* cubic CdTe(100)/cubic InSb(100) heterojunction, fit 2: r2SCAN+rVV10 barrier height for holes going from CdTe to InSb -0.39 eV [lab value: the interface of InSb with CdTe: valence band offset = 0.87 eV (in size, (100) face, room temperature deposit, not ordered, abrupt interface, soft X-ray photoemission)]
* F-43m CdTe(111)B on P21/c BaO2H2(10-1): r2SCAN+rVV10 with HSE06 band edges barrier height for holes going from CdTe to BaO2H2 2.07 eV, barrier height for electrons going from BaO2H2 to CdTe -3.12 eV
* scheelite CaWO4(001)/tetragonal Si3Ge(112) [diamond structure (110)] heterojunction: r2SCAN+rVV10 with HSE06 band edges barrier height for holes going from CaWO4 to Si3Ge -4.70 eV, barrier height for electrons going from Si3Ge to CaWO4 0.06 eV
* orthorhombic BiF3(101)/rhombohedral InSe(0001) heterojunction: r2SCAN+rVV10 with HSE06 band edges barrier height for holes going from BiF3 to InSe -3.49 eV
* trigonal Li2CeN2(0001)/cubic BP(111)B heterojunction: r2SCAN+rVV10 with HSE06 band edges barrier height for holes going from Li2CeN2 to BP -1.57 eV, barrier height for electrons going from BP to Li2CeN2 -0.84 eV
* triclinic Ca2V2O7(001)/paraelectric BaAl2O4(0001) heterojunction: r2SCAN+rVV10 with HSE06 band edges barrier height for holes going from Ca2V2O7 to BaAl2O4 -0.86 eV, barrier height for electrons going from BaAl2O4 to Ca2V2O7 -1.99 eV
* cubic HfO2(111)/cubic BP(110) heterojunction: r2SCAN+rVV10 with HSE06 band edges barrier height for holes going from HfO2 to BP -2.84 eV, barrier height for electrons going from BP to HfO2 0.65 eV
* zircon-type HfSiO4(101)/tetragonal CdZnTe2(100) [zincblende (110)] heterojunction: r2SCAN+rVV10 with HSE06 band edges barrier height for holes going from HfSiO4 to CdZnTe2 -2.84 eV, barrier height for electrons going from CdZnTe2 to HfSiO4 2.92 eV
* C2/c LuNbO4(010) on I41/a CaMoO4(112): r2SCAN+rVV10 with HSE06 band edges barrier height for holes going from LuNbO4 to CaMoO4 0.12 eV, barrier height for electrons going from CaMoO4 to LuNbO4 0.51 eV